Calculated properties

* Ag₅Al₇ (space group Pmm2): r2SCAN 450 nm reflectance 77 %, 550 nm reflectance 79 %, 633 nm reflectance 79 %, 650 nm reflectance 80 %